DFT results

15R-ZnS in R3m, +1.5% biaxial strain in the (0001) plane by DFT (PBEsol) → lowest optical phonon at the zone centre (negative if imaginary) 48.61 cm⁻¹
CdAgBi in #186 by HSE06 hybrid DFT → lowest optical phonon at the zone centre (negative if imaginary) 35.67 cm⁻¹
V4Pd in I4/mmm by r2SCAN meta-GGA → lowest optical phonon at the zone centre (negative if imaginary) 84.73 cm⁻¹
RbLiCd3O4 in #8 by HSE06 hybrid DFT → lowest optical phonon at the zone centre (negative if imaginary) 58.77 cm⁻¹
Ga4PAs2Sb in #82, -3% uniaxial strain along [110], other dimensions held by GFN1-xTB (tight binding) → lowest optical phonon at the zone centre (negative if imaginary) 49.20 cm⁻¹
hexagonal perovskite BaNiO3, -0.75% biaxial strain in the (10-10) plane by r2SCAN meta-GGA → lowest optical phonon at the zone centre (negative if imaginary) 42.36 cm⁻¹, mean electronic relative permittivity 5.564, long-wavelength refractive index (mean over directions) 2.359
TaNi2Al in Fm-3m by MACE-MPA-0 (machine-learned potential) → lowest optical phonon at the zone centre (negative if imaginary) 120.4 cm⁻¹
CaPtN in #131, +4.5% biaxial strain in the (110) plane, other dimensions held by PET-MAD-S 1.6 (machine-learned potential) → lowest optical phonon at the zone centre (negative if imaginary) 41.17 cm⁻¹